{"compound": "RbTl₂Al₃F₁₂", "space_group": "No. 166", "method": "HSE06", "theoretical energy band gap [eV]": 6.8}
{"compound": "Sc2Ti4Sn3C3", "space_group": "C2/c", "method": "r2SCAN", "worst-axis resistivity scaling figure of merit ρ0 × λ [×10⁻¹⁶ Ω m²]": 38.5}
{"compound": "Cs₃AuF₆", "space_group": "No. 128", "method": "r2SCAN", "effective mass of electrons [m0]": 1.90}
{"compound": "YPd2Sn", "space_group": "Fm-3m", "method": "r2SCAN", "Y 4d PDOS at EF (states/eV/Y atom)": 0.53, "Pd 4d PDOS at EF (states/eV/Pd atom)": 0.28, "Sn 5s PDOS at EF (states/eV/Sn atom)": 0.033, "Sn 5p PDOS at EF (states/eV/Sn atom)": 0.56}
{"compound": "Gd₂Ge₂O₇ (gadolinium pyrogermanate)", "space_group": "No. 227", "method": "r2SCAN", "Gd-site Vzz [×10²¹ V/m²]": -25.9, "Gd quadrupolar asymmetry parameter ηQ": 0.00, "magnitude of the Gd quadrupole coupling constant [MHz]": 796, "position of the highest-frequency peak in the gadolinium NQR spectrum [MHz]": 398, "Ge-site Vzz [×10²¹ V/m²]": 1.01, "Ge quadrupolar asymmetry parameter ηQ": 0.00}
{"compound": "Cu₂InCrO₄", "space_group": "No. 164", "method": "r2SCAN+U", "magnitude of the In quadrupole coupling constant [MHz]": 64.5, "position of the highest-frequency peak in the indium NQR spectrum [MHz]": 10.8, "Cr-site Vzz [×10²¹ V/m²]": 2.40, "Cr quadrupolar asymmetry parameter ηQ": 0.00, "magnitude of the Cr quadrupole coupling constant [MHz]": 8.72, "position of the highest-frequency peak in the chromium NQR spectrum [MHz]": 4.36}
{"compound": "KLuMgTe3", "space_group": "Cmcm", "method": "r2SCAN+rVV10", "E_above_hull [meV per atom]": 31, "cohesive energy [eV per atom]": 3.83, "density ρ [g/cm^3]": 5.21, "heat of formation with spin-orbit effects included [eV per atom]": -1.352}
{"compound": "Sr₂HfPt₄Ga₃", "space_group": "No. 115", "method": "r2SCAN", "theoretical electronic band gap Eg with SOC included [eV]": 0.00}